First-principles data

r²SCAN+U run on Ti3O5 [C2/c] finished: bulk modulus B = 140 GPa
r²SCAN+U run on CuNiCoFeO4 [Cm] finished: V/N = 10 A^3/atom
r²SCAN run on BaRu2O7 [Ama2] finished: bulk modulus B = 56 GPa
HSE run on Mg3VO4 [No. 65] finished: ΔEf = -2.7 eV atom⁻¹
r²SCAN+rVV10 run on Zr2(PO2F2)2(PO3F)(PO4)F [No. 11] finished: ΔEf = -3.0 eV atom⁻¹
r²SCAN+rVV10 run on MgSO3·5H2O [No. 1] finished: ρ = 1.86 g/cc, E_hull (compound itself excluded from the hull) = 48 meV atom⁻¹, cohesive energy (E_coh) = 3.86 eV atom⁻¹
r²SCAN run on La2ScNiPt2C4 [No. 6] finished: ρ = 8.33 g/cc, E_hull (compound itself excluded from the hull) = 102 meV atom⁻¹
r²SCAN+rVV10 run on Ti2SeS2 [No. 12] finished: V/N = 18 A^3/atom
r²SCAN run on ordered Ta0.5Nb0.5SiN3 [No. 15] finished: V/N = 12 A^3/atom
r²SCAN run on Fe3Ni13 [No. 187] finished: magnetic moment per atom = 1.1 μ_B/atom
r²SCAN run on Zr5Pt3C [No. 193], (0001) slab finished: surface energy per unit area = 1.9 J m⁻²
r²SCAN run on Mn2BiSb [P4mm] finished: ΔEf = 0.1 eV atom⁻¹